Calculated properties

Task: estimate the RPBE//rev-vdW-DF2 result for atomic H adsorbed on Mo(110) precovered with 10.7 O per nm² (1.12 nm² cell) (remark: the same calculation in rev-vdW-DF2 missed its lab check on clean surfaces; the layer rearranges into a lower form than its reference; the layer has a lower arrangement that the search missed).
Answer: formation energy (against H2(g)) -0.31 eV and change in adsorption energy from the clean surface (positive if weaker) 0.27 eV

Q: What does HSE06 give for interstitial oxygen in amorphous InGaZnO4 quenched at 3 K/ps (at a site where it rests at charge 0 as a peroxide ion, with O bonded to Ga at 1.89 Å, In at 2.19 Å, and O bonded to Zn at 1.96 Å, In at 2.25 Å, Ga at 2.33 Å, Fermi level at the conduction band minimum, against ½O2) (remark: a learned potential made the glass; not checked against measurements, and a related check on crystals missed; one site in one model)?
A: The formation energy (charge 0) is 1.04 eV and the formation energy (charge -2) is -1.33 eV.

Task: estimate the RPBE//rev-vdW-DF2 result for Ru(dmbd) adsorbed on Ru(0001) (dmbd: 2,3-dimethylbutadiene) (remark: the same calculation in rev-vdW-DF2 missed its lab check).
Answer: formation energy (against Ru(s), CH4(g) and H2(g)) 6.44 eV

Q: What does rev-vdW-DF2 give for CH2C(O)CCHCHC on the (211) surface of rhodium (remark: this method missed its lab check)?
A: The formation energy (against CH4(g), H2O(g) and H2(g)) is 5.42 eV.